DFT results

Q: What does r2SCAN meta-GGA give for an In atom (bonded to 5 O; 3.74 Å from the defect) at interstitial H (charge -1; as a hydroxyl; nearest metals Ga at 2.5 Å, In at 2.7 Å, Zn at 3.0 Å, In at 3.4 Å and In at 3.5 Å) in amorphous InGaZnO4 (cooled at 270 K/ps) (remark: not checked against measurements; a learned potential made the glass; it may ionize in a larger cell; metals trap two of the electrons, and in HSE06 such forms are almost never as stable as charge +1; without the cell's charged background, about 0.2 eV higher per unit of positive charge; with the core hole its sign may differ)?
A: The initial-state chemical shift of the In 1s binding energy from its mean in the defect-free film is -0.23 eV and the change in the atom's initial-state In 1s binding energy on introducing the defect is -0.42 eV.

Task: estimate the r2SCAN meta-GGA result for an In atom (bonded to 5 O; 3.51 Å from the defect) at interstitial H (charge -1; as H on metal; nearest metals In at 2.0 Å, In at 2.0 Å, In at 2.5 Å, In at 3.0 Å and Zn at 3.1 Å) in amorphous multicomponent oxide with In, Ga and Zn cations in a mole ratio of 10:1:1 (remark: not checked against measurements; a learned potential made the glass; usually not the lowest form at this charge; without the cell's charged background, about 0.2 eV higher per unit of positive charge; with the core hole its sign may differ).
Answer: initial-state chemical shift of the In 1s binding energy from its mean in the defect-free film -0.41 eV and change in the atom's initial-state In 1s binding energy on introducing the defect -0.14 eV